Relaxed structures from a DFT study of interstitial O near the interface of SiO2 on the polar faces of GaN

They can include metastable forms and reference structures, such as a clean host or a free molecule. Learned potentials proposed many of the starting structures, and made any amorphous part.

A periodic cell (Ga79H6N75O74Si33), relaxed in r2SCAN:
267
Lattice="11.4786 0 0 -0.4415 11.4701 0 0.483 -0.349 25.1699" pbc="T T T"
N 2.267 8.837 0.408
N 8.428 7.188 0.486
N 4.556 11.097 0.579
N 9.343 4.17 0.674
N 6.215 4.867 0.726
N 3.189 5.719 0.69
N 0.081 6.467 0.686
N 5.378 7.992 0.657
N 1.848 0.448 0.817
N 0.973 3.459 0.82
N 10.671 9.551 0.798
N 7.68 10.336 0.815
N 10.273 1.18 0.884
N 7.155 1.912 0.876
N 4.07 2.713 0.951
Ga 7.978 5.419 1.247
Ga 1.844 7.046 1.233
Ga 10.216 7.721 1.226
Ga 4.038 9.329 1.19
Ga 3.678 0.871 1.321
Ga 11.082 4.724 1.336
Ga 7.16 8.53 1.296
Ga 0.989 10.078 1.291
Ga 6.719 0.1 1.362
Ga 8.932 2.421 1.413
Ga 2.721 3.985 1.42
Ga 4.96 6.187 1.351
Ga 0.525 1.695 1.468
Ga 5.841 3.173 1.51
Ga 9.413 10.877 1.464
N 8.008 5.473 3.235
N 1.853 7.025 3.213
N 10.201 7.756 3.214
N 7.136 8.517 3.246
N 4.047 9.3 3.189
N 6.699 0.109 3.321
N 3.631 0.876 3.302
N 11.095 4.701 3.294
N 4.938 6.237 3.293
N 0.974 10.056 3.254
N 0.534 1.667 3.386
N 8.897 2.426 3.363
N 5.82 3.175 3.424
N 2.716 3.961 3.353
N 9.363 10.832 3.389
Ga 1.863 0.371 3.93
Ga 3.167 5.753 3.931
Ga 0.075 6.499 3.864
Ga 8.449 7.241 3.9
Ga 5.364 8.03 3.902
Ga 2.304 8.792 3.89
Ga 10.688 9.524 3.909
Ga 7.574 10.295 3.936
Ga 4.491 11.063 3.935
Ga 10.238 1.164 3.985
Ga 7.143 1.885 3.999
Ga 4.035 2.662 3.985
Ga 0.948 3.456 3.983
Ga 9.324 4.222 3.952
Ga 6.265 4.98 3.969
N 0.077 6.488 5.83
N 2.303 8.792 5.847
N 1.838 0.379 5.881
N 10.227 1.158 5.923
N 7.123 1.896 5.939
N 4.025 2.672 5.936
N 0.939 3.435 5.918
N 9.311 4.221 5.908
N 6.244 4.981 5.919
N 3.172 5.74 5.879
N 8.431 7.247 5.857
N 5.367 8.024 5.877
N 10.681 9.535 5.867
N 7.553 10.295 5.889
N 4.48 11.069 5.901
Ga 3.591 0.875 6.543
Ga 8.89 2.425 6.547
Ga 2.696 3.969 6.542
Ga 11.092 4.71 6.518
Ga 1.843 7.01 6.485
Ga 10.203 7.735 6.452
Ga 4.055 9.286 6.548
Ga 0.983 10.065 6.479
Ga 9.326 10.827 6.462
Ga 6.687 0.108 6.553
Ga 0.521 1.645 6.561
Ga 5.802 3.195 6.55
Ga 7.992 5.489 6.584
Ga 4.923 6.25 6.567
Ga 7.128 8.517 6.555
N 1.85 7.013 8.417
N 10.183 7.732 8.396
N 0.976 10.072 8.438
N 9.324 10.813 8.397
N 6.687 0.116 8.512
N 3.571 0.876 8.497
N 0.513 1.629 8.526
N 8.88 2.41 8.486
N 5.784 3.206 8.501
N 2.661 3.98 8.483
N 11.08 4.697 8.461
N 4.919 6.249 8.538
N 7.13 8.514 8.529
N 4.055 9.287 8.522
N 7.97 5.491 8.55
Ga 10.674 9.52 8.83
Ga 0.077 6.506 9.006
Ga 10.198 1.103 9.096
Ga 7.106 1.926 9.128
Ga 3.989 2.7 9.064
Ga 9.31 4.199 9.115
Ga 2.253 8.774 9.102
Ga 7.599 10.306 9.132
Ga 4.47 11.095 9.112
Ga 1.822 0.353 9.205
Ga 0.912 3.431 9.161
Ga 6.204 4.964 9.242
Ga 3.14 5.746 9.171
Ga 8.466 7.263 9.218
Ga 5.378 8.011 9.212
O 10.404 9.713 10.66
N 0.104 6.54 10.878
N 10.156 1.09 11.017
N 3.926 2.734 10.96
N 9.29 4.198 11.047
N 2.235 8.796 11.032
N 7.073 1.947 11.077
N 3.135 5.752 11.105
N 7.586 10.324 11.069
N 4.443 11.119 11.11
N 1.842 0.364 11.225
N 0.844 3.424 11.151
N 8.458 7.252 11.21
N 5.364 8.044 11.245
N 6.151 4.942 11.262
Ga 3.976 9.326 11.548
Ga 11.044 4.807 11.574
Ga 6.69 0.149 11.653
Ga 3.637 1.005 11.668
Ga 8.866 2.416 11.673
Ga 0.41 1.602 11.756
Ga 5.662 3.101 11.753
Ga 2.64 3.978 11.79
Ga 7.955 5.421 11.795
Ga 1.795 7.006 11.755
Ga 9.296 10.845 11.793
Ga 10.27 7.493 11.906
Ga 7.168 8.584 11.867
Ga 4.832 6.247 11.953
N 10.739 9.407 12.128
Ga 1.125 10.06 12.054
O 10.627 5.94 13.111
O 4.923 2.125 13.254
H 2.62 3.889 13.316
H 1.607 7.062 13.276
O 6.718 -0.029 13.425
O 11.471 0.986 13.438
O 9.096 2.262 13.461
O 2.192 9.978 13.526
O 8.171 5.28 13.589
O 7.412 9.01 13.637
O 4.767 6.374 13.78
O 8.816 11.185 14.118
Si 10.054 1.204 14.203
Si 9.573 5.556 14.31
Si 7.263 10.498 14.259
Si 5.009 2.467 14.857
O 6.09 3.692 14.983
O 3.113 7.99 15.042
Si 2.666 9.529 15.009
Si 3.936 6.607 15.145
O 10.132 4.329 15.165
O 9.595 6.89 15.248
O 3.977 10.443 15.19
O 2.82 5.425 15.316
O 3.53 2.878 15.379
O 10.39 1.744 15.692
O 6.58 10.536 15.733
O 5.526 1.263 15.795
O 0.976 3.452 15.788
Si 2.5 3.979 15.968
Si 10.879 3.247 16.1
O 7.437 5.837 16.108
Si 5.106 11.142 16.089
O 1.551 9.74 16.162
Si 6.838 4.311 16.278
O 4.84 6.722 16.527
Si 8.57 6.974 16.489
O 7.958 3.292 16.839
O 8.255 8.552 16.758
O 10.544 9.925 16.892
O 5.705 4.446 17.435
Si 0.583 9.651 17.447
O 2.696 4.13 17.542
Si 9.093 9.678 17.592
O 4.684 10.83 17.611
O 10.409 3.445 17.651
O 8.2 11.01 17.847
Si 5.332 5.961 17.895
O 9.192 6.476 17.901
Si 8.874 3.253 18.191
O 0.646 8.201 18.207
O 1.038 10.814 18.498
O 6.659 6.514 18.703
Si 2.82 4.907 18.932
O 4.113 5.892 18.944
O 8.704 1.872 18.992
Si 5.078 -0.144 19.148
Si 8.183 6.036 19.103
O 9.498 9.206 19.092
Si 8.15 0.369 19.176
O 8.366 4.426 19.2
O 1.526 5.841 19.193
O 4.104 1.153 19.297
O 6.574 0.38 19.439
Si 1.055 7.348 19.543
Si 1.329 -0.088 20.018
O 3.029 3.703 19.97
O 4.168 10.035 20.042
O 1.727 1.47 20.19
O 2.301 8.127 20.211
Si 3.22 2.132 20.263
Si 9.592 10.124 20.438
O 8.637 6.729 20.48
O 8.318 11.102 20.489
O 10.85 11.126 20.481
O 11.286 7.157 20.588
Si 2.96 9.414 20.943
O 1.845 10.579 21.037
Si 9.859 7.392 21.312
O 9.666 8.981 21.558
O 3.994 2.201 21.672
O 5.326 0.015 22.332
O 3.258 8.926 22.472
Si 4.829 1.457 22.813
O 9.707 6.74 22.822
O 5.734 8.929 23.376
O 4.9 4.434 23.487
O 11.052 4.547 23.519
O 2.306 5.019 23.53
O 1.115 7.62 23.464
O 6.045 2.208 23.589
O 9.737 2.207 23.59
O 8.347 4.408 23.603
O 6.97 6.54 23.62
O 1.088 1.173 23.7
O 7.762 -0.271 23.777
O 4.266 6.877 23.766
O 8.318 8.611 23.79
Si 2.268 8.685 23.754
O 1.605 10.18 23.837
O 9.887 10.639 23.812
Ga 5.578 10.663 23.767
O 3.668 1.019 23.932
Ga 0.738 5.874 23.896
Si 8.528 7.025 23.908
Si 9.767 3.746 24.02
Ga 6.588 3.986 23.95
Ga 10.823 0.881 24.08
Si 3.756 5.354 24.062
Si 5.724 7.527 24.055
Si 2.279 0.26 24.225
Si 8.42 10.146 24.214
H 7.6 1.535 25.019
H 1.469 3.062 24.966
H 11.098 9.325 24.952
H 4.635 2.399 25.107

A periodic cell (Ga79H6N75O74Si33), relaxed in r2SCAN:
267
Lattice="11.4786 0 0 -0.4415 11.4701 0 0.483 -0.349 25.1699" pbc="T T T"
N 2.296 8.861 0.432
N 8.454 7.215 0.505
N 4.588 11.124 0.596
N 9.375 4.195 0.694
N 6.243 4.894 0.74
N 3.216 5.747 0.712
N 0.111 6.493 0.711
N 5.406 8.024 0.681
N 1.883 0.473 0.842
N 1.004 3.482 0.843
N 10.704 9.575 0.821
N 7.716 10.365 0.835
N 10.309 1.2 0.901
N 7.19 1.937 0.889
N 4.103 2.736 0.96
Ga 4.066 9.359 1.214
Ga 3.713 0.895 1.343
Ga 8.008 5.445 1.263
Ga 1.873 7.075 1.262
Ga 10.248 7.748 1.251
Ga 7.193 8.56 1.32
Ga 1.022 10.102 1.315
Ga 6.753 0.124 1.377
Ga 8.97 2.444 1.429
Ga 2.756 4.01 1.433
Ga 11.116 4.752 1.357
Ga 4.991 6.215 1.368
Ga 0.559 1.717 1.494
Ga 5.873 3.198 1.518
Ga 9.449 10.9 1.489
N 1.889 7.058 3.245
N 10.244 7.787 3.24
N 4.084 9.328 3.215
N 6.745 0.13 3.336
N 3.673 0.902 3.323
N 11.139 4.735 3.314
N 8.052 5.507 3.251
N 4.978 6.268 3.309
N 7.182 8.546 3.272
N 1.015 10.081 3.277
N 0.578 1.691 3.413
N 8.944 2.449 3.381
N 5.861 3.202 3.43
N 2.759 3.991 3.366
N 9.411 10.855 3.412
Ga 3.207 5.785 3.946
Ga 0.112 6.534 3.901
Ga 8.499 7.272 3.932
Ga 5.407 8.061 3.919
Ga 2.342 8.825 3.928
Ga 10.736 9.55 3.944
Ga 1.907 0.388 3.957
Ga 10.282 1.182 4.014
Ga 7.183 1.91 4.001
Ga 4.076 2.691 3.995
Ga 0.992 3.487 3.994
Ga 9.368 4.252 3.958
Ga 6.307 5.008 3.974
Ga 7.628 10.325 3.965
Ga 4.538 11.09 3.953
N 1.892 0.39 5.91
N 7.167 1.92 5.936
N 4.072 2.702 5.944
N 0.991 3.473 5.926
N 9.366 4.254 5.908
N 6.295 5.01 5.921
N 3.218 5.776 5.894
N 0.119 6.53 5.875
N 8.498 7.283 5.895
N 5.422 8.058 5.893
N 2.345 8.833 5.892
N 10.742 9.563 5.9
N 7.628 10.328 5.92
N 4.541 11.096 5.918
N 10.281 1.173 5.957
Ga 3.65 0.901 6.548
Ga 8.932 2.459 6.526
Ga 5.854 3.222 6.547
Ga 11.141 4.742 6.533
Ga 1.893 7.046 6.514
Ga 10.261 7.794 6.534
Ga 9.406 10.832 6.533
Ga 6.751 0.134 6.565
Ga 0.59 1.679 6.555
Ga 2.747 4.004 6.55
Ga 8.045 5.515 6.584
Ga 4.975 6.281 6.569
Ga 7.184 8.552 6.571
Ga 4.108 9.317 6.57
Ga 1.014 10.091 6.567
N 8.914 2.455 8.45
N 1.906 7.051 8.448
N 6.765 0.138 8.524
N 3.649 0.908 8.499
N 0.605 1.671 8.51
N 5.844 3.228 8.493
N 2.72 4.019 8.491
N 11.136 4.722 8.48
N 8.021 5.505 8.544
N 4.978 6.278 8.534
N 10.247 7.795 8.494
N 7.2 8.556 8.54
N 4.125 9.318 8.544
N 1.017 10.103 8.545
N 9.428 10.826 8.479
Ga 10.266 1.186 9.011
Ga 0.137 6.53 9.035
Ga 7.164 1.949 9.128
Ga 4.052 2.735 9.057
Ga 9.361 4.218 9.116
Ga 2.331 8.803 9.145
Ga 4.546 11.134 9.124
Ga 1.915 0.412 9.219
Ga 0.98 3.459 9.166
Ga 6.252 4.984 9.227
Ga 3.203 5.783 9.182
Ga 8.502 7.269 9.213
Ga 5.46 8.03 9.209
Ga 10.735 9.545 9.158
Ga 7.679 10.343 9.165
N 10.23 1.265 10.885
N 4 2.78 10.94
N 0.186 6.512 10.907
N 7.125 1.957 11.082
N 9.34 4.21 11.053
N 3.204 5.788 11.107
N 2.392 8.805 11.093
N 10.936 9.805 11.137
N 7.77 10.368 11.116
N 4.548 11.155 11.11
N 0.929 3.417 11.185
N 6.18 4.946 11.242
N 8.455 7.198 11.178
N 5.502 8.054 11.228
N 1.98 0.47 11.271
Ga 4.151 9.34 11.485
Ga 11.118 4.764 11.575
Ga 6.811 0.155 11.699
Ga 3.778 1.075 11.74
Ga 0.448 1.581 11.706
Ga 8.911 2.437 11.677
Ga 5.719 3.119 11.724
Ga 9.523 11.01 11.688
Ga 2.728 4.011 11.788
Ga 7.964 5.401 11.762
Ga 1.866 7.021 11.802
Ga 10.243 7.302 11.879
Ga 7.307 8.613 11.9
Ga 1.21 10.122 11.911
Ga 4.901 6.279 11.954
O 10.342 9.065 12.334
O 10.647 5.84 13.117
O 11.004 0.404 13.175
O 4.881 2.048 13.211
H 2.721 3.938 13.312
H 1.645 6.967 13.31
O 6.669 -0.135 13.447
O 8.958 2.014 13.447
O 8.157 5.232 13.553
O 7.345 8.925 13.697
O 1.547 9.835 13.65
O 4.795 6.354 13.782
Si 9.85 0.943 14.257
Si 9.557 5.471 14.285
Si 7.09 10.366 14.398
O 8.54 11.106 14.699
Si 4.952 2.425 14.818
O 6.057 3.63 14.892
O 3.177 8.077 14.904
Si 2.424 9.509 14.944
O 3.599 10.637 14.975
O 10.052 4.184 15.08
Si 3.933 6.663 15.115
O 9.6 6.787 15.236
O 3.493 2.91 15.323
O 2.808 5.486 15.322
O 10.591 1.644 15.511
O 0.959 3.513 15.704
O 6.152 10.279 15.732
O 5.431 1.214 15.763
Si 2.482 4.022 15.931
Si 10.887 3.164 16.002
O 7.378 5.811 16.038
Si 4.772 11.09 15.998
Si 6.779 4.287 16.19
O 1.548 9.572 16.29
Si 8.526 6.927 16.429
O 4.794 6.769 16.529
O 8.21 8.508 16.649
O 7.896 3.264 16.746
O 10.513 9.871 16.861
O 5.622 4.429 17.322
O 10.357 3.296 17.542
O 2.638 4.101 17.515
Si 0.512 9.592 17.502
Si 9.034 9.638 17.491
O 4.253 10.795 17.5
O 8.126 10.965 17.694
Si 5.275 5.93 17.855
O 9.13 6.449 17.855
Si 8.813 3.18 18.091
O 0.54 8.167 18.297
O 0.935 10.793 18.525
O 6.612 6.432 18.676
O 8.562 1.803 18.878
Si 2.756 4.862 18.917
O 4.066 5.824 18.916
Si 4.882 -0.19 19.033
Si 8.014 0.293 19.013
O 9.382 9.173 19.011
O 8.355 4.36 19.114
Si 8.144 5.969 19.058
O 6.425 0.252 19.165
O 1.462 5.794 19.189
O 3.998 1.151 19.282
Si 0.999 7.292 19.587
O 2.914 3.655 19.959
O 4.025 10.036 20.011
Si 1.203 -0.142 20.053
O 2.273 8.033 20.248
O 1.651 1.398 20.28
Si 3.131 2.095 20.287
O 8.605 6.632 20.449
Si 9.445 10.087 20.358
O 8.15 11.045 20.354
O 10.698 11.101 20.458
O 11.24 7.116 20.641
Si 2.869 9.368 20.944
O 1.678 10.457 21.055
Si 9.784 7.356 21.295
O 9.515 8.944 21.482
O 3.962 2.191 21.667
O 5.351 0.036 22.324
O 3.247 8.932 22.471
Si 4.836 1.473 22.801
O 9.665 6.745 22.818
O 5.737 8.958 23.395
O 4.917 4.466 23.503
O 11.065 4.587 23.534
O 1.118 7.65 23.501
O 6.051 2.236 23.568
O 9.776 2.229 23.611
O 8.363 4.415 23.624
O 2.325 5.046 23.554
O 6.976 6.564 23.648
O 1.121 1.194 23.722
O 7.789 -0.246 23.794
O 4.279 6.909 23.793
O 8.327 8.637 23.818
Si 2.285 8.705 23.777
Ga 5.601 10.697 23.771
O 9.914 10.655 23.816
O 3.701 1.03 23.944
Ga 0.759 5.901 23.92
Si 8.531 7.051 23.933
O 1.634 10.203 23.867
Si 9.79 3.769 24.039
Ga 6.603 4.005 23.96
Ga 10.856 0.896 24.096
Si 3.775 5.384 24.085
Si 5.737 7.56 24.079
Si 8.447 10.172 24.233
Si 2.31 0.281 24.251
H 7.644 1.556 25.032
H 1.497 3.081 24.989
H 11.133 9.347 24.974
H 4.663 2.413 25.114

A periodic cell (Ga79H6N75O74Si33, charge +2), relaxed in r2SCAN:
267
Lattice="11.4786 0 0 -0.4415 11.4701 0 0.483 -0.349 25.1699" pbc="T T T"
N 2.298 8.834 0.433
N 8.449 7.186 0.509
N 4.589 11.108 0.589
N 9.376 4.173 0.706
N 6.242 4.868 0.749
N 3.221 5.716 0.707
N 0.109 6.464 0.703
N 5.407 7.997 0.674
N 10.696 9.55 0.831
N 7.707 10.346 0.844
N 1.878 0.449 0.853
N 10.307 1.184 0.908
N 7.19 1.919 0.903
N 1.005 3.459 0.854
N 4.104 2.713 0.969
Ga 1.874 7.039 1.229
Ga 10.242 7.715 1.225
Ga 4.077 9.34 1.18
Ga 3.714 0.872 1.323
Ga 8.006 5.419 1.259
Ga 7.191 8.536 1.306
Ga 1.02 10.075 1.295
Ga 6.746 0.106 1.37
Ga 8.969 2.425 1.432
Ga 2.758 3.985 1.432
Ga 11.117 4.729 1.354
Ga 4.992 6.192 1.356
Ga 0.555 1.696 1.491
Ga 5.872 3.177 1.526
Ga 9.439 10.887 1.474
N 1.893 7.008 3.223
N 10.24 7.749 3.23
N 4.11 9.311 3.191
N 6.737 0.118 3.345
N 3.67 0.878 3.328
N 11.144 4.71 3.329
N 8.052 5.481 3.263
N 4.982 6.243 3.31
N 7.19 8.524 3.272
N 1.012 10.045 3.288
N 0.576 1.668 3.426
N 8.945 2.431 3.398
N 2.761 3.956 3.378
N 9.396 10.848 3.409
N 5.857 3.178 3.45
Ga 2.379 8.771 3.837
Ga 1.907 0.37 3.925
Ga 3.217 5.748 3.933
Ga 0.117 6.511 3.882
Ga 8.497 7.245 3.921
Ga 5.417 8.035 3.898
Ga 10.698 9.52 3.877
Ga 7.613 10.307 3.948
Ga 4.533 11.071 3.944
Ga 10.28 1.167 4.014
Ga 7.185 1.892 4.006
Ga 4.076 2.659 4.003
Ga 0.995 3.463 4.001
Ga 9.371 4.232 3.96
Ga 6.309 4.984 3.972
N 2.416 8.758 5.796
N 1.878 0.331 5.926
N 9.377 4.243 5.928
N 6.304 4.986 5.935
N 3.238 5.732 5.898
N 0.132 6.522 5.887
N 8.502 7.263 5.906
N 5.44 8.031 5.888
N 10.678 9.541 5.858
N 7.605 10.319 5.92
N 4.528 11.085 5.934
N 10.286 1.165 5.983
N 7.175 1.91 5.957
N 4.066 2.656 5.975
N 0.995 3.438 5.953
Ga 1.008 9.955 6.245
Ga 8.937 2.455 6.541
Ga 5.851 3.202 6.55
Ga 11.152 4.728 6.531
Ga 1.924 7.012 6.472
Ga 10.26 7.777 6.512
Ga 4.141 9.298 6.539
Ga 9.371 10.836 6.503
Ga 6.735 0.131 6.563
Ga 3.624 0.86 6.579
Ga 0.595 1.643 6.578
Ga 2.754 3.972 6.555
Ga 8.05 5.498 6.585
Ga 4.991 6.261 6.56
Ga 7.191 8.539 6.557
N 1.343 9.805 8.179
N 1.963 7.045 8.429
N 6.721 0.175 8.538
N 8.927 2.482 8.484
N 5.851 3.236 8.512
N 2.726 4.007 8.514
N 11.152 4.768 8.496
N 5.007 6.275 8.544
N 10.265 7.837 8.511
N 7.24 8.562 8.546
N 4.276 9.311 8.54
N 9.293 10.896 8.476
N 3.614 0.901 8.561
N 0.61 1.69 8.57
N 8.042 5.518 8.568
Ga 10.257 1.213 9.044
Ga 0.181 6.577 9.019
Ga 7.17 1.967 9.142
Ga 4.078 2.742 9.089
Ga 9.384 4.243 9.141
N 0.67 10.406 9.061
Ga 0.975 3.514 9.2
Ga 6.277 4.986 9.241
Ga 3.254 5.744 9.19
Ga 8.513 7.274 9.21
Ga 5.538 8.005 9.229
Ga 2.62 8.668 9.163
Ga 10.42 9.588 9.204
Ga 7.58 10.371 9.174
Ga 4.534 11.148 9.163
Ga 1.967 0.66 9.504
N 10.264 1.209 10.931
N 0.236 6.581 10.892
N 4.002 2.779 10.976
N 7.139 1.976 11.1
N 9.375 4.232 11.088
N 3.235 5.796 11.113
N 2.399 8.849 11.083
N 7.753 10.376 11.135
N 4.534 11.183 11.148
N 0.914 3.468 11.239
N 8.523 7.3 11.201
N 6.226 4.981 11.261
N 5.503 8.065 11.256
O 10.747 9.521 11.309
N 1.96 0.515 11.494
Ga 11.124 4.864 11.627
Ga 4.178 9.376 11.552
Ga 6.806 0.19 11.74
Ga 8.923 2.452 11.697
Ga 5.742 3.153 11.744
Ga 0.418 1.644 11.819
Ga 2.741 4.028 11.823
Ga 8.018 5.458 11.791
Ga 1.917 7.028 11.814
Ga 10.327 7.512 11.762
Ga 9.469 10.995 11.769
Ga 3.819 1.108 11.893
Ga 7.274 8.632 11.935
Ga 4.925 6.281 11.995
Ga 1.191 10.109 11.962
O 10.636 6.059 13.088
O 10.911 0.275 13.238
O 4.916 2.055 13.237
H 2.762 3.962 13.344
H 1.699 6.972 13.317
O 8.918 1.955 13.44
O 6.174 11.241 13.451
O 8.191 5.315 13.571
O 7.45 8.931 13.717
O 1.419 9.705 13.681
O 4.807 6.388 13.806
Si 9.785 0.918 14.32
Si 9.6 5.577 14.287
Si 7.048 10.329 14.454
O 8.446 11.131 14.811
Si 4.971 2.435 14.857
O 6.07 3.642 14.891
O 10.15 4.229 14.948
O 3.165 8.081 14.915
O 3.509 10.655 14.944
Si 2.367 9.484 14.974
Si 3.936 6.673 15.148
O 3.51 2.914 15.338
O 2.821 5.483 15.321
O 9.635 6.827 15.304
O 10.585 1.681 15.484
O 5.438 1.183 15.745
O 0.985 3.502 15.687
O 6.046 10.199 15.726
Si 10.9 3.209 15.961
Si 2.495 4.026 15.954
O 7.384 5.84 16.035
Si 4.697 11.071 15.993
Si 6.785 4.319 16.191
O 1.514 9.571 16.319
Si 8.521 6.95 16.469
O 4.788 6.786 16.553
O 7.911 3.292 16.713
O 8.18 8.527 16.661
O 10.485 9.88 16.859
O 5.621 4.445 17.313
O 10.35 3.362 17.485
O 2.632 4.112 17.532
Si 0.471 9.594 17.533
Si 9.011 9.655 17.506
O 4.176 10.812 17.493
O 8.09 10.972 17.683
Si 5.266 5.935 17.881
O 9.118 6.474 17.89
Si 8.817 3.2 18.069
O 0.503 8.16 18.301
O 0.888 10.793 18.554
O 6.603 6.433 18.693
O 8.571 1.813 18.834
Si 2.739 4.868 18.943
O 4.057 5.821 18.935
Si 4.851 -0.171 19.029
Si 7.991 0.314 18.999
O 9.37 9.199 19.023
O 6.398 0.277 19.122
O 8.348 4.362 19.103
Si 8.133 5.972 19.084
O 1.446 5.802 19.202
O 3.971 1.166 19.293
Si 0.979 7.3 19.597
O 2.889 3.661 19.982
O 4.013 10.049 20.005
Si 1.175 -0.136 20.086
O 2.255 8.052 20.239
O 1.622 1.405 20.3
Si 3.103 2.1 20.308
O 8.122 11.071 20.344
Si 9.413 10.104 20.378
O 8.59 6.621 20.478
O 10.675 11.103 20.51
O 11.224 7.139 20.656
Si 2.859 9.379 20.941
O 1.671 10.47 21.074
Si 9.767 7.365 21.308
O 9.461 8.948 21.494
O 3.933 2.186 21.691
O 5.35 0.034 22.31
O 3.243 8.931 22.465
Si 4.823 1.461 22.806
O 9.675 6.741 22.83
O 5.726 8.941 23.398
O 4.927 4.456 23.49
O 11.065 4.552 23.537
O 1.123 7.621 23.501
O 6.036 2.215 23.591
O 9.753 2.202 23.631
O 8.364 4.408 23.643
O 2.324 5.011 23.557
O 6.969 6.537 23.64
O 1.116 1.175 23.736
Ga 5.604 10.685 23.745
O 7.79 -0.263 23.797
O 4.267 6.892 23.793
O 8.309 8.609 23.843
Si 2.284 8.681 23.765
O 9.915 10.626 23.843
Ga 0.757 5.87 23.899
Si 8.524 7.021 23.932
O 1.619 10.172 23.889
O 3.702 0.992 23.959
Si 9.788 3.745 24.043
Ga 6.604 3.983 23.955
Ga 10.849 0.874 24.09
Si 3.776 5.358 24.072
Si 5.732 7.536 24.066
Si 8.44 10.146 24.237
Si 2.303 0.254 24.253
H 7.642 1.544 25.046
H 1.499 3.059 24.999
H 11.124 9.328 24.983
H 4.68 2.395 25.124
